Within HSE, Ca on Hf's site next to Ti on Hf's site in monoclinic HfO2 [P21/c] (charge -1, spin 1/2, about C1 symmetry, nucleus: Hf with 7 O at 2.02 to 2.28 Å, 2.15 Å from the atom with the most spin) (remark: this charge is never the stable one; the isotropic part lacks core polarization) is found to have a principal ¹⁷⁷Hf hyperfine value (smallest in size) of -7.38 MHz, a principal ¹⁷⁷Hf hyperfine value (middle in size) of -10.1 MHz and a principal ¹⁷⁷Hf hyperfine value (largest in size) of -10.6 MHz.